DFT results

## tetragonal CaPd$_{9}$Hg$_{2}$ in I4/mmm, #139, (1 1 4) slab
DFT-r2SCAN results
E$_{surf}$: 1.2 J m⁻²